Calculated properties

Q: What does DFT (r2SCAN) give for a (120)-oriented surface of Ga2MgGeN4 in #31?
A: The surface energy σ is 1.9 J/m^2.